DFT results

RhAl [Pm-3m], Na migration by the vacancy mechanism, on Al's site, paired with a vacancy of Al, rich limits set by the pure elements or spontaneous vacancies, ignoring other compounds | DFT-r2SCAN (remark: this method missed its lab check; an upper bound; diffusion in real samples may be far faster) | Q with thermal equilibrium vacancies (Rh-rich limit): 2.34 eV | Q with thermal equilibrium vacancies (Al-rich limit): 4.12 eV
antipolar orthorhombic (Pbca) Hf0.5Zr0.5O2 with uncompensated vacancies on 1.56% of the O sites, clamped to the polar phase's (001) plane at +2% biaxial strain, in its own lowest orientation, one quasi-random Hf16Zr16O63 cell | DFT-PBEsol (remark: not checked against measurements) | short lattice constant of the pseudocubic cell: 4.924 Å | middle pseudocubic lattice parameter: 5.135 Å | largest pseudocubic lattice parameter: 5.345 Å
rocksalt AlN co-doped with 4.17% Si on the cation sublattice and 4.17% C on the anion sublattice, stress-free, one quasi-random Al46Si2C2N46 cell | r2SCAN+rVV10 | effective coordination number around Al: 6.0 | average bond length of Al: 2.020 Å | effective coordination number around Si: 5.9 | average bond length of Si: 1.956 Å | effective coordination number around C: 5.9 | average bond length of C: 1.986 Å
gallium zinc oxide (amorphous, 2 Ga per 1 Zn), O atom (bonded to 2 Ga and 1 Zn; 3.30 Å from the defect) at interstitial H (charge +1; as a hydroxyl; nearest metals Ga at 2.5 Å, Ga at 2.6 Å, Ga at 2.7 Å, Zn at 2.9 Å and Ga at 2.9 Å) | DFT-r2SCAN (remark: not checked against measurements; a learned potential made the glass; includes a lasting rearrangement of the glass; without the cell's charged background, about 0.2 eV higher per unit of positive charge; with the core hole its sign may differ) | initial-state O 1s core-level shift (CLS) from the mean O binding energy in the defect-free film: 0.28 eV | initial-state O 1s core-level binding energy shift relative to the same atom in the defect-free structure: 0.12 eV
bare β-Si3N4(0001), surface Si atom (bonded to 3 N, and to N of the adsorbate; 0.2 Å below the adsorbate-free surface's top heavy atom; one of 2 alike) beside reacted Ta(NMe2)5 (split into C8H23N4Ta (on N and Si), H (on N) and C2H6N (on Si)), coverage 0.67 per nm² | HSE06 ΔSCF on r2SCAN+rVV10 geometries (remark: its lab check passed, but had no case like this; the surface is metastable, as it has a lower form; other products may be lower) | Si 2p3/2 core-level binding energy (CLBE, from the surface's pre-adsorption vacuum level, aligned to one measured peak): 107.16 eV | Si 2p3/2 chemical shift referenced to the substrate's own Si 2p3/2 line: 0.35 eV
2H-AlN, yttrium–silicon complex (Y_{Al}–Si_{Al}), charge 0, spin 1/2, about C1 symmetry, nucleus: Al with 4 N at 1.87 to 1.90 Å, 3.13 Å from the atom with the most spin | DD-PBE0 on HSE06 geometries | aluminum-27 nuclear quadrupole coupling eQV_zz/h: -2.43 MHz | spin-up minus spin-down electron count in the atom's Voronoi cell: 0.015 electrons
the reaction cyclo[CH(SiI3)CHCHCHCH]* → (Cp)* + SiI3* on Si-terminated ZrSi2(021) (axes c < a < b) | harmonic transition-state theory on rev-vdW-DF2 (remark: this method missed its lab check on barriers) | log10 of the rate constant of the forward reaction in s⁻¹ at 200 °C: 3.6 | log10 of the rate constant of the forward reaction in s⁻¹ at 300 °C: 5.5 | log10 of the rate constant of the forward reaction in s⁻¹ at 400 °C: 6.8 | lg(k_rev/s⁻¹) at 300 °C, site-normalised, unit coverages: -1.7 | log10 of the fraction of gas-phase collisions with the surface that lead to reaction at 300 °C: -0.2
Σ3 (111)[11̄0] symmetric tilt grain-boundary diffusion of interstitial O in CsCl-type IrAl | RPBE (remark: not checked against measurements; some host atoms leave their sites in the lowest form) | diffusion barrier along [11̄0]: 0.69 eV | diffusion barrier along [112̄]: 0.69 eV | minimum migration barrier over directions, relative to the bulk value: 0.44 eV | migration barrier in the easiest direction minus the bulk's, plus the segregation energy: -1.75 eV
chlorinated m-HfO₂(1̄11) with 2.3 singly coordinated and 6.9 bridging Cl per nm², recoil ejection of O from the surface, kick along the outward normal to the O atom, which has 3 O-Hf bonds to the surface and lies 2.20 Å below the highest atom, 1.31 nm² cell at 0 K | HSE06 on r2SCAN geometries (remark: not checked against measurements) | energy cost of removing a neutral oxygen atom with all atomic positions fixed: 8.88 eV
monoclinic ZrO₂ [P2₁/c, No. 14], vacancy–magnesium complex (V_{O}–Mg_{Zr}), charge -1, spin 1/2, on the O site with 3 Zr at a mean 2.09 Å, about C1 symmetry, nucleus: Zr with 7 O at 2.06 to 2.27 Å, 3.4 Å from the atom with the most spin | DFT-HSE06 (remark: not checked against measurements) | ⁹¹Zr quadrupole coupling constant C_Q: -25.6 MHz | EFG asymmetry parameter η: 0.18
IM2 along the aqueous-phase pathway for Si–N bond breaking by the HF₂⁻ anion in the SiF₃-NHSiH₃ cluster model of silicon nitride, 1 further explicit water, etchant at 1 mol/L, associative path; at this point: adduct | ωB97M-V/SMD//B3LYP-D4 | Wiberg bond index of the Si–N bond to the leaving group: 0.40 | IAO charge on the central Si atom: 1.97 e | leaving N atom charge (IAO): -0.94 e | Wiberg bond order of the new Si–O bond: 0.53
single iron adatom at the B-type step edge, with its triangular microfacet, on rhodium (111) | transition-state theory on RPBE with PBEsol's prefactor (remark: the same calculation in r2SCAN+rVV10 missed its lab check on barriers) | per-path rate constant for adatom hopping on the terrace at 25 °C: 2.2e+09 s⁻¹ | per-path rate constant for adatom hopping on the terrace at 100 °C: 9.1e+09 s⁻¹ | per-path rate constant for adatom hopping on the terrace at 250 °C: 4.7e+10 s⁻¹ | per-path rate constant for adatom hopping on the terrace at 400 °C: 1.2e+11 s⁻¹
HCOO adsorbed on I-precovered Mo(110) with 5.3 I atoms per nm², 1.12 nm² cell | rev-vdW-DF2 | shortest adsorbate-to-substrate O–Mo bond distance: 2.11 Å | d_O–C of the adsorbed species: 1.27 Å | d_C–H of the adsorbed species: 1.10 Å
MgZn3Se4 [P-43m], interstitial N, an ordered alloy | r2SCAN with HSE06 band edges (remark: a lower state may be missing; such peaks were too low in GaN) | PL peak position for radiative hole capture by the -1 charge state: 0.86 eV
amorphous multicomponent oxide with In, Ga and Zn cations in a mole ratio of 10:1:1, In atom (bonded to 5 O; 2.97 Å from the defect) at interstitial H (charge -1; as a hydroxyl; nearest metals In at 2.7 Å, In at 2.8 Å, In at 2.8 Å, In at 3.0 Å and In at 3.0 Å) | HSE06 on r2SCAN geometries (remark: such values missed their lab check, which had only other elements; a learned potential made the glass; metals trap two of the electrons, and in HSE06 such forms are almost never as stable as charge +1; includes a lasting rearrangement of the glass) | quadrupole coupling constant C_Q of ¹¹⁵In: 209 MHz
Mg substituting for Al at the Σ5 (310)[001] symmetric tilt grain boundary in L1_2-Al₃Sc, substituting for Al 2.2 Å from the boundary plane, one solute atom per 1.06 nm² | DFT-r2SCAN (remark: not checked against measurements) | segregation energy relative to a substitutional site in bulk Al₃Sc (negative = favorable segregation): -0.06 eV